At the HISS level, the oxygen-vacancy–hydrogen complex near the interface of o-Hf0.5Zr0.5O2(100) grown on a-SiO2 (depth into orthorhombic Hf0.5Zr0.5O2 from interface 1: 1.8 Å) (remark: one site in one model; a metastable level in HSE06; the passivant doesn't stay bonded at the defect; includes a wider rearrangement of the stack; its depth differs with its charge; the same calculation in HSE06 missed its lab check) shows a CTL (+2/+1) relative to the o-Hf0.5Zr0.5O2 VBM of 3.37 eV.
At the ωB97X-D3(BJ) level, the transition state for conversion of TaCl3I2 and HI into TaCl2I3 and HCl by homogeneous vapor-phase protonolysis (singlet pathway) shows a d(Ta–Cl) of the breaking bond of 2.53 angstrom, a Mayer bond order for the Ta-Cl bond being cleaved of 0.66, a d(H–I) of the breaking bond of 1.82 angstrom, a Mayer bond order for the H-I bond being cleaved of 0.56, a Ta-I distance (forming bond) of 2.92 angstrom and a Ta–I Mayer bond order (forming bond) of 0.60.
At the DFT (r2SCAN) level, interstitial Ag in amorphous Al2O3 (q = -1, average of the lowest-energy sites of the cells) (remark: this method missed its lab check; a learned potential made the glass) shows a separation of the silver atom from its closest neighbor of 2.42 angstrom.
At the r²SCAN+rVV10 level, the reaction O-GeCl3* + NH3 → O-GeCl2(NH2)* + HCl (co-reactant's ligand exchange; following O-H* + GeCl4 → O-GeCl3* + HCl; the grafted Ge is bonded to one O of the surface) on α-cristobalite SiO2(101) slab with 4.9 single Si–OH groups per square nanometer of surface (slab area 1.63 nm² per cell) shows an energy of the slab's highest occupied state with respect to vacuum prior to reaction of -8.19 eV, a lowest unoccupied eigenvalue of the slab prior to the step (E_vac = 0) of -3.06 eV and a change in the supercell dipole moment along the outward surface normal from the pre-reaction surface to the TS of -0.07 e Å.
According to DFT (PBEsol), Y on Sc's site next to a vacancy of Sc in cubic Sc2O3 (Ia-3) (in the lowest form on its migration path) (remark: a rival form or path lies close; not checked against measurements) has a relaxation volume at charge -3, Fermi level at the top of the valence band of 16.5 Å^3 and a relaxation volume of the defect with charge -3, electron chemical potential at the CBM of 13.6 Å^3.
At the ωB97M-V//r²SCAN+rVV10 level, the reaction Ga(CH3)2* + H* → GaCH3* + CH4(g) (elimination from an adsorbed fragment; the group's CH3 leaves with the other site's H) at two bonded surface atoms (Ge-Ga(CH3)2 and Ge-H) on Ge(110) surface with its remaining dangling bonds terminated by H (periodic surface cell, 1.36 nm²) (remark: not checked against measurements) shows an activation barrier of 2.16 eV and an activation energy of the reverse reaction starting from the adsorbed products of 1.46 eV.
According to LDA on r²SCAN+rVV10 geometries, a PbZr0.5Ti0.5O3(001) thin-film capacitor (polar tetragonal P4mm phase) with Ir-terminated IrAl(001) electrodes at zero bias (short circuit) (16 cation planes thick, ending in (Zr,Ti)O2 below and PbO above, ordered alloy, CsCl-type IrAl strained to fit the film, abrupt single-domain model, polarized toward the top interface) (remark: not checked against measurements; the electrode is strained by up to 5.7%; sensitive to the k-mesh) has an out-of-plane E-field in the film (negative if depolarizing) of -0.2 MV/cm.
At the DFT (r2SCAN) level, Si diffusion along the coincidence interface of Ru(0001) with N-terminated TiN(111) (matched at 16:13 surface cells, rotated by 13.9°, TiN strained by 0.3% and 0.3%) (remark: this method missed its lab check; an idealized interface) shows an E_m of the Si–vacancy complex on Ru sites, ∥ [2-1-10] of 2.22 eV and an E_m of the Si–vacancy complex on Ru sites, ∥ [01-10] of 2.22 eV.
According to DFT (r2SCAN), a Ga atom (bonded to 4 O; to 5 O without the defect; 2.29 Å from the defect) at an O vacancy holding one H (charge -1; as H on metal; the missing O was bonded to 2 Ga and 2 Zn; nearest metals Ga at 1.7 Å, Zn at 2.1 Å, Ga at 2.3 Å, Zn at 2.4 Å and Zn at 2.8 Å) in amorphous oxide of Ga and Zn in the atomic ratio 1:1 (remark: such values missed their lab check; a learned potential made the glass; it may ionize in a larger cell; metals trap two of the electrons) has a ⁷¹Ga C_Q of -20.3 MHz and a quadrupole asymmetry parameter η of 0.68.
According to DD-RSH-CAM, Mn on Al's site in InAl3P4 (P-43m) (an ordered alloy) has a closest manganese–phosphorus distance, charge state +1 of 2.48 angstrom, a manganese displacement from the lattice site in the +1 charge state of 0.00 angstrom, a closest manganese–phosphorus distance, charge state 0 of 2.49 angstrom, a manganese displacement from the lattice site in the 0 charge state of 0.01 angstrom, a closest manganese–phosphorus distance, charge state -1 of 2.49 angstrom and a manganese displacement from the lattice site in the -1 charge state of 0.00 angstrom.
According to DFT (r2SCAN), the Al-O pair (Al on W's site and interstitial O) in W (Im-3m) (108-site supercell) has an Al–O interatomic distance (most energetically favourable geometry identified) of 1.76 angstrom.
According to DFT (PBEsol), a single W adatom on Ta(110) with Cu in a quarter of its top layer (remark: the same calculation in r2SCAN+rVV10 missed its lab check on metal adatoms; the added element's arrangement is assumed) has an adsorption energy relative to the free atom (negative = bound) of -7.029 eV.
According to DFT (PBEsol), a single Ni adatom on monolayer h-BN under 3% of biaxial tension (remark: the same calculation in r2SCAN+rVV10 missed its lab check on metal adatoms) has an adsorption energy relative to the free atom (negative = bound) of -1.765 eV.
According to HSE06 at r²SCAN's lattice, P on Si's site in ZrSiO4 (I41/amd) (charge -1, Cs symmetry, atom: the defect's P, with 3 O and 1 Si as neighbours) has a highest local vibrational mode (LVM) frequency with only this atom allowed to move of 737 cm^-1.
At the DFT (r2SCAN) level, a Zn atom (bonded to 4 O; 2.57 Å from the defect) at interstitial H (charge +1; as a hydroxyl; nearest metals Zn at 2.4 Å, Ga at 2.4 Å, Zn at 2.6 Å, In at 2.7 Å and Ga at 2.8 Å) in amorphous multicomponent oxide with In, Ga and Zn cations in a mole ratio of 1:1:4 (remark: not checked against measurements; a learned potential made the glass; includes a lasting rearrangement of the glass; without the cell's charged background, about 0.2 eV higher per unit of positive charge; with the core hole its sign may differ) shows a Zn 1s binding energy shift without final-state effects, relative to the Zn average in the defect-free film of 0.70 eV and a defect-induced initial-state shift in the Zn 1s binding energy of the same atom of 0.30 eV.
According to harmonic transition-state theory on r²SCAN+rVV10//rev-vdW-DF2, SiH4* dissociation to SiH3* + H* over F-precovered (15.4 nm⁻²), Si-terminated C54-TiSi2(111) (cell cross-section 1.36 nm^2) (remark: the same calculation in rev-vdW-DF2 missed its lab check on clean surfaces' barriers; the surface itself rearranges; the layer rearranges into a lower form than its reference; the layer has a lower arrangement that the search missed; counts from the reactant's rearranged layer; may include a further rebuilding of the surface; the barrier may be too low, as DFT didn't follow the whole path) has a log10 of the forward rate constant in s⁻¹ at 200 °C of -2.7, a log10 of the forward rate constant in s⁻¹ at 300 °C of -0.3 and a log10 of the forward rate constant in s⁻¹ at 400 °C of 1.4.
According to DFT (r2SCAN), an additional H atom in a-TaC (most stable position in a single cell, tantalum neighbors at 2.04, 2.08, 2.22 and 2.48 Å) (remark: a learned potential made the glass) has a Bader charge Q_B of hydrogen of -0.63 e, an estimated partial volume per H atom of 2.1 Å^3 and a maximum atomic displacement in the host (occurring for C) of 1.41 angstrom.
At the DFT (r2SCAN) level, a Ga atom (bonded to 5 O; 3.50 Å from the defect) at interstitial H (charge -1; as H on metal; nearest metals In at 1.8 Å, Zn at 2.7 Å, In at 2.9 Å, In at 3.3 Å and Ga at 3.3 Å) in amorphous multicomponent oxide with In, Ga and Zn cations in a mole ratio of 10:1:1 (remark: such values missed their lab check; a learned potential made the glass; the structure isn't a minimum in HSE06; usually not the lowest form at this charge) shows a ⁷¹Ga C_Q of 22.5 MHz and a quadrupole asymmetry parameter η of 0.49.
At the r²SCAN-D4/SMD//B3LYP-D4 level, the aqueous-phase hydrolysis of the Sn-O linkage by water in the Sn(OH)3-OSn(OH)3 cluster representing SnO2 (pure-water hydrolysis, 3 explicit water molecules added) (remark: this method missed its lab check; the metal has fewer neighbors than in many solids, so may react far more easily than its film; the metal may hold too few waters; ωB97M-V's barriers on metals are below measured ones; forms with a further bridge, which can be much lower, were left out) shows a Gibbs free energy barrier at 25 °C (largest rise from the reactants or any preceding minimum) of 47.0 kJ/mol and a decadic logarithm of the Eyring–Polanyi rate per bond in s⁻¹ at 25 °C in neat water of 4.6.
At the DFT (r2SCAN) level, O at the Σ11 (113)[1-10] STGB of Al (fcc) (solute coverage 1.08 atoms/nm²) (remark: this method missed its lab check) shows an energy change on moving the solute from its most stable bulk Al site to the most stable segregation site (negative if bound) of -0.11 eV.
At the ωB97M-V//ωB97X-D3(BJ) level, the gas-phase protolysis Ru(Me-amd)2(CO)2 + HN(CH3)2 → Ru(N(CH3)2)(Me-amd)(CO)2 + HMe-amd (HMe-amd: N,N'-dimethylacetamidine, Me-amd: N,N'-dimethylacetamidinate) (remark: this method missed its lab check on activation energies; the saddle lies below the separated products) shows an activation enthalpy ΔH‡ at 298 K for the singlet pathway from isolated reactants of -35.3 kJ/mol.
At the HISS level, an N vacancy with added H near the interface of SiO2 on the polar faces of GaN (5.9 Å into the GaN from interface 2, the N face, (000-1), of GaN against SiO2) (remark: one site in one model; a metastable level in HSE06; the passivant doesn't stay bonded at the defect; an unsure charge correction; its depth differs with its charge; the same calculation in HSE06 missed its lab check) shows a trap energy E_T − E_V for the +4/+3 transition, with respect to the GaN valence band of 1.12 eV and a trap energy E_T − E_V for the +3/+2 transition, with respect to the GaN valence band of 0.22 eV.
At the DFT (r2SCAN) level, a Zn atom (neighbours O at 1.92, 1.96 and 1.99 Å; H at 1.65 Å; nearest metal Zn at 2.59 Å; 1.65 Å from the defect) at interstitial H (charge -1; as H on metal; nearest metals Zn at 1.6 Å, Zn at 1.7 Å, Ga at 2.5 Å, Zn at 2.5 Å and Ga at 3.0 Å) in amorphous multicomponent oxide with In, Ga and Zn cations in a mole ratio of 2:1:3 (remark: such values missed their lab check; a learned potential made the glass; usually not the lowest form at this charge) shows a ⁶⁷Zn quadrupole coupling constant (C_Q) of 18.4 MHz and a quadrupole asymmetry parameter η of 0.46.
According to hybrid DFT (HSE06), a Pt_{Si} center in 4H-SiC (4H polytype, charge +1, spin 1/2, on the hexagonal site of Si, about Cs symmetry, nucleus: Pt with 4 C at 2.01 to 2.07 Å, part of the defect and with the most spin) (remark: transition-metal guests' couplings missed their lab check; much of the isotropic part may be the PAW potential's error; the orbital term is left out, and may be large) has an isotropic ¹⁹⁵Pt hyperfine coupling constant A_iso of -632 MHz.
At the rev-vdW-DF2 level, the reaction IrCl(CO)3* → Ir(CO)3* + Cl* on Si-terminated IrSi(011) (axes b < a < c) precovered with 7.6 CH3 per nm² (cell cross-section 1.57 nm^2) (remark: this method missed its lab check on clean surfaces' barriers; the saddle has no imaginary mode on a rigid slab; the surface itself rearranges; the layer rearranges into a higher form than its reference, and a lower one may exist) shows a transition-state energy relative to the gas-phase reactant of 0.41 eV.
At the DD-PBE0 on HSE06 geometries level, a W_{Ga} center in InGaZnO4 (P2/m) (Ga and Zn ordered in rows, charge +2, spin 1/2, about Cs symmetry, nucleus: Ga with 5 O at 1.85 to 2.14 Å, 3.4 Å from the atom with the most spin, mean of 2 alike) (remark: sensitive to the k-mesh; the isotropic part lacks core polarization) shows an isotropic hyperfine parameter a(⁶⁹Ga) of 17.0 MHz and a ⁶⁹Ga anisotropic hyperfine parameter b (A∥ = a + 2b) of 0.78 MHz.
At the HSE06 ΔSCF on r²SCAN+rVV10 geometries level, a C atom (in C10H31N5Ta, which has no bond to the surface; bonded to 3 H and N; one of 10 alike) of reacted Ta(NMe2)5 (turned into C10H31N5Ta (with H from the slab, with no bond to the surface)) on (0001)-oriented β-Si3N4 with surface concentrations of 6.0 × 10¹⁴ OH/cm² and 6.0 × 10¹⁴ NH/cm² (0.67 nm⁻² coverage) (remark: not checked against measurements; the surface is metastable, as it has a lower form; other products may be lower) shows a core-level C 1s binding-energy shift relative to C bonded to 3 H and N in gaseous Ta(NMe2)5 of 1.23 eV.
At the TASK level, a dangling bond on an O atom bonded to two Hf, near the interface between amorphous HfO2 and 1L MoS2 (1.4 angstroms inside the HfO2 (amorphous) from interface 2) (remark: one site in one model; shallow levels aren't counted) shows a stable charge state with the Fermi level at the VBM of monolayer MoS2 of 0.00 e and an energetically most favourable defect charge with the Fermi level at the CB edge of a single MoS2 layer of -1 e.
At the LAK on r²SCAN geometries level, an O atom (bonded to 1 In, 1 Ga and 1 Zn; 3.09 Å from the defect) at an O vacancy with one H 2.4 Å away (charge -1; as H on metal; the missing O was bonded to 3 Ga; the metals nearest to the vacant site are Ga at 1.4 Å, Zn at 2.0 Å, Ga at 2.3 Å, Zn at 3.0 Å and Ga at 3.2 Å) in amorphous In-Ga-Zn oxide (In:Ga:Zn = 1:2:1) (remark: such values missed their lab check; a learned potential made the glass; metals trap two of the electrons, and in HSE06 such forms are almost never as stable as charge +1) shows a ¹⁷O quadrupole coupling C_Q (eQV_zz/h) of 4.15 MHz.
According to LAK ΔSCF on r²SCAN geometries, an O atom (of a hydroxyl; neighbours Ga at 2.03 Å (which has 6 O), Zn at 2.12 Å (5 O), In at 2.20 Å (6 O); H at 1.008 Å; 1.01 Å from the defect) at interstitial H (charge -1; as a hydroxyl; nearest metals Zn at 2.3 Å, Zn at 2.4 Å, In at 2.6 Å, Ga at 2.6 Å and Ga at 2.7 Å) in amorphous In-Ga-Zn oxide (In:Ga:Zn = 2:3:1) (remark: a learned potential made the glass; metals trap two of the electrons, and in HSE06 such forms are almost never as stable as charge +1; includes a lasting rearrangement of the glass; without the cell's charged background, about 0.2 eV higher per unit of positive charge) has an O 1s core-level shift (CLS) from the mean O binding energy in the pristine film of 0.76 eV.
At the DFT (r2SCAN) level, As_{N}-v_{N} in GaN (total spin moment of 0 μB in the +1 charge state and 1 μB in the 0 charge state, with a metastable structure in the +1 charge state) (remark: such values missed their lab check) shows a lattice relaxation energy in charge state +1, starting from the relaxed structure of charge state 0 of 0.70 eV, an electron–phonon coupling strength (Huang–Rhys factor) in charge state +1, from the geometry of charge state 0 of 27, a ħω_eff, charge state q = +1, along the +1/0 configuration coordinate of 22 meV, a lattice relaxation energy in charge state 0, starting from the relaxed structure of charge state +1 of 0.67 eV, an electron–phonon coupling strength (Huang–Rhys factor) in charge state 0, from the geometry of charge state +1 of 24 and a ħω_eff, charge state q = 0, along the +1/0 configuration coordinate of 23 meV.
According to RPBE//rev-vdW-DF2, the reaction NH3* + Br* → NH2* + HBr* on Mo/Si-terminated tetragonal MoSi2(110) (remark: not checked against measurements) has a reaction energy with each species adsorbed separately of 1.45 eV.